Calculated properties

Compound & Space group & Method & Remark & Result \\
\hline
rhombohedral YNaPoTe & R-3m, #166 & r²SCAN & - & directional harmonic mean hole mass ⟨1/m$_h$*⟩⁻¹ 0.309 m₀ \\
tetragonal PbIn$_2$F$_4$ & I4/mmm, #139 & MS0 & - & directional harmonic mean hole mass ⟨1/m$_h$*⟩⁻¹ 2.062 m₀ \\
monoclinic Zn$_3$PbSe$_2$Te$_2$ & Cm, #8 & HISS & - & directional harmonic mean hole mass ⟨1/m$_h$*⟩⁻¹ 0.584 m₀ \\
trigonal Zn$_2$SrP$_2$ & P-3m1, #164 & vdW-DF-C09 & - & directional harmonic mean hole mass ⟨1/m$_h$*⟩⁻¹ 0.206 m₀ \\
SrSnS2 & Cm & TASK & - & directional harmonic mean hole mass ⟨1/m$_h$*⟩⁻¹ 0.194 m₀ \\
monoclinic In$_2$ZnTe$_2$Se$_2$ & C2, #5 & DFT-LDA & - & directional harmonic mean hole mass ⟨1/m$_h$*⟩⁻¹ 0.169 m₀ \\
orthorhombic Al$_2$GaAs$_3$ & C222, #21 & DFT-LDA & - & directional harmonic mean hole mass ⟨1/m$_h$*⟩⁻¹ 0.186 m₀; VRH shear modulus G 42.07 GPa; VRH Young's modulus 106.5 GPa; Poisson's ratio (Voigt–Reuss–Hill average) 0.266; Vickers hardness H$_V$ from an empirical formula 6.353 GPa \\
MnSnF6 & Fm-3m & r2SCAN+SOC & not the ground state; doubtful & directional harmonic mean hole mass ⟨1/m$_h$*⟩⁻¹ 2.061 m₀ \\
monoclinic Bi$_2$Si$_2$O$_7$ & C2/m, #12 & r²SCAN & - & directional harmonic mean hole mass ⟨1/m$_h$*⟩⁻¹ 0.930 m₀ \\
rhombohedral NaBrCl$_2$ & R-3m, #166 & GGA-PBEsol & - & directional harmonic mean hole mass ⟨1/m$_h$*⟩⁻¹ 1.549 m₀ \\
AgSeO₃ & #11 & r²SCAN & doubtful & directional harmonic mean hole mass ⟨1/m$_h$*⟩⁻¹ 3.352 m₀ \\
Ca2TeCl2 & P-3m1 & GGA-PBEsol & doubtful & directional harmonic mean hole mass ⟨1/m$_h$*⟩⁻¹ 0.583 m₀ \\